Simulation summary

SiC in F-43m, recoiling C atom, bonded to 4 Si, 184-atom cell at 0 K, kicked about 3° off [110], 33° from pointing at a bonded neighbour, on a line that passes 0.2 Å from the C atom 3.1 Å ahead, one trajectory after a recoil of 24.8 eV | RPBE on r2SCAN geometries (remark: not checked against measurements) | excess potential energy ΔE_pot over the pristine lattice at the trajectory's highest-energy snapshot 19.62 eV
cubic Mg1 O1 in Fm3̄m, #225, Mg primary knock-on atom (PKA), 184-atom simulation box at 0 K, individual trajectory at recoil energy 39.1 eV, 6 bonded O neighbours, impulse along [-0.03 0.87 1] at 41° to the direction towards one of them, Mg atom 3.0 Å forward along the recoil axis and 0.2 Å off it | r2SCAN molecular dynamics | potential energy increase ΔU with respect to the ideal lattice after 34.77 fs 20.38 eV | potential energy increase ΔU with respect to the ideal lattice after 52.1 fs 24.21 eV | potential energy increase ΔU with respect to the ideal lattice after 77.99 fs 23.28 eV | potential energy increase ΔU with respect to the ideal lattice after 114.6 fs 22.40 eV | potential energy increase ΔU with respect to the ideal lattice after 173.94 fs 18.77 eV | potential energy increase ΔU with respect to the ideal lattice after 256.44 fs 16.87 eV
SiGe in F-43m, recoiling Si atom, bonded to 4 Ge, 144-atom cell at 0 K, kicked about 3° off [111], 3° from pointing at a bonded neighbour, on a line that passes 0.1 Å from the Ge atom 2.4 Å ahead, one trajectory after a recoil of 15.7 eV | r2SCAN molecular dynamics | potential energy increase ΔU with respect to the ideal lattice after 37.57 fs 4.02 eV | potential energy increase ΔU with respect to the ideal lattice after 55.49 fs 7.00 eV | potential energy increase ΔU with respect to the ideal lattice after 84.36 fs 11.67 eV | potential energy increase ΔU with respect to the ideal lattice after 123.77 fs 13.22 eV | potential energy increase ΔU with respect to the ideal lattice after 185.4 fs 10.74 eV | potential energy increase ΔU with respect to the ideal lattice after 278.72 fs 11.09 eV
cubic Si in Fd3̄m, #227, Si primary knock-on atom (PKA), one simulation of a primary knock-on atom with 4 bonds to silicon, 0 K cell of 144 atoms, launched with 15.7 eV roughly 3° off [221] and 19° from head-on toward a bonded neighbor, launch line passing 0.8 Å from the silicon atom 2.2 Å ahead | HSE06 on r2SCAN geometries (remark: not checked against measurements) | excess potential energy ΔE_pot over the pristine lattice at the trajectory's highest-energy snapshot 14.20 eV
N4 Si3, N primary knock-on atom (PKA), β-Si₃N₄, 182-atom supercell, T = 0 K, single 46.9 eV recoil event, site not on a 3-fold axis, coordinated by 3 Si, initial velocity ≈3° from directly toward one bonded atom, 3° from the vector to a bonded atom and 90° from [0001], Si lying 1.7 Å along and 0.1 Å off the recoil line | PBEsol on r2SCAN geometries (remark: not checked against measurements) | excess potential energy ΔE_pot over the pristine lattice at the trajectory's highest-energy snapshot 32.75 eV
Al2 O3, O primary knock-on atom (PKA), corundum lattice, primary knock-on atom with 4 bonds to Al, 190-atom simulation cell at 0 K, initial velocity along [1 -0.64 -0.36 -0.5], 54° off the direction of a bond partner, impact parameter 0.7 Å for the O atom 2.6 Å ahead, one run at a recoil energy of 32.6 eV | HSE06 on r2SCAN geometries (remark: not checked against measurements) | excess potential energy ΔE_pot over the pristine lattice at the trajectory's highest-energy snapshot 25.82 eV
hexagonal Al1 N1 in P6₃mc, #186, N primary knock-on atom (PKA), wurtzite, PKA bonded to 4 Al, 192-atom supercell at 0 K, recoil direction [0.19 0.81 -1 0.17], 14° from the direction to a bonded neighbor, impact parameter 0.4 Å with the Al atom 1.8 Å ahead, single trajectory at a PKA energy of 61.6 eV | r2SCAN molecular dynamics | potential energy increase ΔU with respect to the ideal lattice after 292.14 fs 23.46 eV